First-principles data

| Crystal | Space group | Functional | Largest atomic moment [μB] | Magnetisation [T] | Lead of parallel spins over the best other order [meV per magnetic atom] |
|---|---|---|---|---|---|
| Fe3Ti2O8 | C2/m | r2SCAN meta-GGA | 3.92 | 0.00 | -11 |
| MgFeP | P-62m | r2SCAN meta-GGA | 2.51 | 0.00 | -53 |